Calculated properties

A Ga atom (bonded to 5 O; 3.94 Å from the defect) at an O vacancy holding two H (charge +2; as one H on metal and a hydroxyl; the missing O was bonded to 3 Ga; nearest metals Ga at 1.9 Å, Ga at 2.3 Å, Ga at 2.5 Å, Ga at 2.7 Å and Ga at 2.9 Å) in Ga2O3 (amorphous) was studied in r²SCAN (remark: such values missed their lab check; a learned potential made the glass), where its quadrupole coupling C_Q of ⁷¹Ga equals -7.2 MHz and its field-gradient asymmetry η equals 0.20.